Simulation summary

amorphous In-Ga-Zn oxide (In:Ga:Zn = 1:3:6), O atom (bonded to 1 Ga and 3 Zn; 3.25 Å from the defect) at interstitial H (charge -1; as H on metal; nearest metals Zn at 1.7 Å, Zn at 1.7 Å, Zn at 2.9 Å, Ga at 3.0 Å and Zn at 3.3 Å)
functional: r²SCAN
remark: such values missed their lab check; a learned potential made the glass; usually not the lowest form at this charge; includes a lasting rearrangement of the glass; the sign means little, as η is near 1
quadrupole coupling C_Q of ¹⁷O: -1.40 MHz
field-gradient asymmetry η: 0.96

amorphous In2O3, O atom (bonded to 4 In at 2.11 to 2.59 Å) (the higher in coupling of 2 such), defect-free, quenched sample 4
functional: r²SCAN
remark: such values missed their lab check; a learned potential made the glass
quadrupole coupling C_Q of ¹⁷O: 3.78 MHz
field-gradient asymmetry η: 0.31

a-In–Ga–Zn–O with cation ratio In:Ga:Zn = 1:2:1, O atom (neighbours Ga at 1.85 Å (which has 3 O), In at 2.10 Å (5 O), In at 2.22 Å (6 O); 2.73 Å from the defect) at an O vacancy holding one H (charge +1; as H on metal; the missing O was bonded to 1 In, 1 Ga and 1 Zn; nearest metals Ga at 1.7 Å, Zn at 1.9 Å, In at 2.9 Å, Zn at 3.5 Å and Ga at 3.5 Å)
functional: HSE06 on r2SCAN geometries
remark: such values missed their lab check; a learned potential made the glass; includes a lasting rearrangement of the glass
quadrupole coupling C_Q of ¹⁷O: 4.07 MHz
field-gradient asymmetry η: 0.57

a-InGaZnO<sub>4</sub> at a low density of 5.24 g/cm³, O atom (bonded to 2 In and 1 Ga at 1.86 to 2.16 Å), undefected host, quenched structure no. 6
functional: LAK on r2SCAN geometries
remark: such values missed their lab check; a learned potential made the glass
quadrupole coupling C_Q of ¹⁷O: 3.91 MHz

a-In–Ga–Zn–O with cation ratio In:Ga:Zn = 4:1:1, O atom (bonded to 3 In and 1 Ga; 2.68 Å from the defect) at an O vacancy holding one H (charge +1; as H on metal; the missing O was bonded to 4 In; nearest metals In at 2.0 Å, In at 2.1 Å, In at 2.2 Å, In at 2.8 Å and In at 3.7 Å)
functional: r²SCAN
remark: such values missed their lab check; a learned potential made the glass
quadrupole coupling C_Q of ¹⁷O: 2.05 MHz
field-gradient asymmetry η: 0.05

amorphous oxide of In and Ga in the atomic ratio 1:5, O atom (bonded to 3 Ga at 1.86 to 1.90 Å), undefected host, quenched structure no. 2
functional: LAK on r2SCAN geometries
remark: such values missed their lab check; a learned potential made the glass
quadrupole coupling C_Q of ¹⁷O: 4.46 MHz

a-In–Ga–Zn–O with cation ratio In:Ga:Zn = 1:3:2, O atom (bonded to 2 In and 2 Zn at 1.92 to 2.14 Å), undefected host, quenched structure no. 7
functional: r2SCAN with semicore states
remark: such values missed their lab check; a learned potential made the glass
quadrupole coupling C_Q of ¹⁷O: 2.82 MHz

amorphous In-Zn oxide (In:Zn = 1:1), O atom (bonded to 2 In and 2 Zn; 2.90 Å from the defect) (the higher in coupling of 2 such) at an O vacancy holding two H (charge 0; as two H on metals; the missing O was bonded to 4 In; nearest metals In at 2.1 Å, In at 2.1 Å, In at 2.3 Å, In at 2.5 Å and In at 3.5 Å)
functional: HSE06 on r2SCAN geometries
remark: such values missed their lab check; a learned potential made the glass; includes a lasting rearrangement of the glass; the sign means little, as η is near 1
quadrupole coupling C_Q of ¹⁷O: 3.65 MHz